First-principles data

When monoclinic Al2 As3 In4 P2 Sb1 in Pm, No. 6 is calculated with HSE06, the onset energy of strong light absorption (abs. coeff. 10/μm) is 2.317 eV, the 589 nm reflectivity is 33.03 %, the RI at 589 nm is 3.680, the k (589 nm) is 0.279, the RI at 193 nm is 1.374 and the k (193 nm) is 2.571.
When monoclinic Cs3 O4 Rb1 Rh1 in Cm, No. 8 is calculated with r2SCAN, the onset energy of strong light absorption (abs. coeff. 10/μm) is 1.958 eV, the 589 nm reflectivity is 23.80 %, the RI at 589 nm is 2.662, the k (589 nm) is 0.751, the RI at 193 nm is 1.715 and the k (193 nm) is 0.993.
In the lab, AlAs (F-43m) shows a refractive index of 3.1 (at 676.6 nm). We ran PBE0 on wurtzite AlAs in P6₃mc, No. 186 and found that its onset energy of strong light absorption (abs. coeff. 10/μm) is 4.195 eV, its 589 nm reflectivity is 23.39 %, its RI at 589 nm is 2.873, its k (589 nm) is 0.000, its RI at 193 nm is 2.430 and its k (193 nm) is 3.262.
We ran r2SCAN on Mg4CdHg5S2Se8 in Pm and found that its onset energy of strong light absorption (abs. coeff. 10/μm) is 2.166 eV, its 589 nm reflectivity is 23.02 %, its RI at 589 nm is 2.761, its k (589 nm) is 0.450, its RI at 193 nm is 2.138 and its k (193 nm) is 1.612.
When monoclinic Al3 C3 Ga1 in Pm, No. 6 is calculated with r2SCAN0, the onset energy of strong light absorption (abs. coeff. 10/μm) is 4.930 eV, the 589 nm reflectivity is 20.21 %, the RI at 589 nm is 2.634, the k (589 nm) is 0.000, the RI at 193 nm is 3.927 and the k (193 nm) is 1.798.
We ran r2SCAN on monoclinic Ga1 O5 Sr1 Ta1 in C2/c, No. 15 and found that its onset energy of strong light absorption (abs. coeff. 10/μm) is 4.910 eV, its 589 nm reflectivity is 11.68 %, its RI at 589 nm is 2.038, its k (589 nm) is 0.000, its RI at 193 nm is 1.852 and its k (193 nm) is 1.171.
We ran M06-SX on cubic ordered MgTe₀.₇₅Se₀.₂₅ in Pm3̄m, No. 221 and found that its onset energy of strong light absorption (abs. coeff. 10/μm) is 3.580 eV, its 589 nm reflectivity is 22.79 %, its RI at 589 nm is 2.827, its k (589 nm) is 0.005, its RI at 193 nm is 2.410 and its k (193 nm) is 2.421.
When monoclinic Mo1 O8 W1 Zr1 in Cm, No. 8 is calculated with evGW0@r2SCAN, the onset energy of strong light absorption (abs. coeff. 10/μm) is 5.351 eV, the 589 nm reflectivity is 11.19 %, the RI at 589 nm is 2.006, the k (589 nm) is 0.000, the RI at 193 nm is 2.648 and the k (193 nm) is 1.018.